DFT results

With DFT (PBE), we obtain for a (0001) film of Lu2O3 (about 12 Å thick, with Se for the outermost O) an electron affinity of 4.86 eV.
With RPBE, we obtain for the (110) surface of Sc3InAlN5 [I4mm] (8.8 Å film) an electron affinity of 2.38 eV.
Calculations on zinc blende boron arsenide(110) surface (10.1 Å slab) with PBE+D3(BJ) yield an electron affinity of 4.75 eV.
With DFT (PBE), we obtain for ordered Ge0.25Si0.75(11-20) surface [P3m1] (H-terminated 11.7 Å slab) an electron affinity of 3.42 eV.
Calculations on Hg2MgSTe2(100) surface [Imm2] (8.9 Å slab) with r2SCAN meta-GGA yield an electron affinity of 4.60 eV.
Calculations on CuTe2Br(010) surface [P21/c] (7.2 Å slab) with BLYP+D3(BJ) yield an electron affinity of 4.95 eV.
Calculations on barium hydride(100) surface [Pnma] (13.3 Å slab) with WC yield an electron affinity of 2.09 eV.
Calculations on the (100) surface of Sr2ZrTiO6 [I4/m] (5.6 Å film) with r2SCAN+D3(BJ) yield an electron affinity of 1.58 eV.
Calculations on Na2PdC2(11-20) surface [P-3m1] (8.9 Å slab) with DFT (PBEsol) yield an electron affinity of 3.15 eV.
Calculations on an ultrathin sheet of hafnium disulphide with DFT (PBEsol) yield an electron affinity of 5.27 eV.
With RPBE, we obtain for ordered Ge0.4Si0.6(110) surface [C2/m] (H-terminated 7.7 Å slab) an electron affinity of 3.16 eV.
Calculations on the (110) surface of zinc-blende BP [F-43m] (9.6 Å film) with DFT (PBEsol) yield an electron affinity of 5.17 eV.
Calculations on In2GaAs3(100) surface [I-4m2] (8.3 Å slab) with LAK yield an electron affinity of 3.78 eV.
Calculations on BaNCSCl(010) surface [P21/m] (6.9 Å slab) with r2SCAN meta-GGA yield an electron affinity of 1.34 eV.
With DFT (PBE), we obtain for an ultrathin sheet of ordered HfSe0.25S1.75 an electron affinity of 5.14 eV.
With LAK, we obtain for the (110) surface of HfSnO4 [I41md] (4.8 Å film) an electron affinity of 5.21 eV.
With PBE+D3(BJ), we obtain for the (11-20) surface of CaGeSi [R3m] (3.9 Å film) (remark: doubtful) an electron affinity of 2.93 eV.
With DFT (PBE), we obtain for α-PbO2-type germania(010) surface (13.5 Å slab) an electron affinity of 6.43 eV.
Calculations on a sheet of In2Te5 [Cmc21] (1 layer) with HSE06@PBE yield an electron affinity of 3.69 eV.
With r2SCAN+D4, we obtain for rhombohedral LAO(11-20) surface (10.7 Å slab) an electron affinity of 2.18 eV.
With r2SCAN meta-GGA, we obtain for the (110) surface of zinc-blende GaAs [F-43m] (8.0 Å film) an electron affinity of 3.96 eV. In experiments on it, the electron affinity is 4.07 eV (single crystal, (110) face, photoelectric threshold minus gap).
Calculations on an ultrathin sheet of gallium(II) sulfide [P63mc] (3L) with PBE+D3(BJ) yield an electron affinity of 3.93 eV.
Calculations on the (010) surface of InAlPAs [Pm] (14.3 Å film) with DFT (PBEsol) yield an electron affinity of 4.40 eV.
With r2SCAN meta-GGA, we obtain for an ultrathin sheet of ordered GaTe0.5S0.5 (remark: doubtful) an electron affinity of 4.28 eV.
Calculations on InGaO3(11-20) surface [R3c] (10.5 Å slab) with DFT (PBEsol) yield an electron affinity of 5.58 eV.
Calculations on a sheet of Al2SeS [P-3m1] (3 layers) with RPBE+D3 (remark: doubtful) yield an electron affinity of 3.77 eV.
With DFT (PBE), we obtain for the (001) surface of clinopyroxene MgGeO3 [C2/c] (7.6 Å film) an electron affinity of 4.52 eV.
Calculations on a sheet of HfTiS2Se2 [P2/m] (2 layers) with rVV10 yield an electron affinity of 5.60 eV.
Calculations on NaCl-type barium monoxide(001) surface (13.7 Å slab) with HSE06@PBE yield an electron affinity of 0.92 eV. In the lab, BaO (Fm-3m) shows an electron affinity of 1 eV (single crystal, approximate value, optical).
With HSE06@PBE, we obtain for tantala(010) surface [Cmmm] (6.4 Å slab) an electron affinity of 2.97 eV. Experiment gives Ta2O5 (phase not stated) an electron affinity of 3.2 eV.
Calculations on the (100) surface of PbSnSe2 [P4/nmm] (6.5 Å film) with DFT (PBEsol) yield an electron affinity of 3.89 eV.
Calculations on ZnInAlO4(11-20) surface [R3m] (6.6 Å slab) with DFT (PBE) yield an electron affinity of 4.49 eV.